RPA@r2SCAN predicts that tetragonal dichromium nitride (P4₂/mnm) has a structural energy difference relative to the P3̄1m form of 60.01 meV/atom.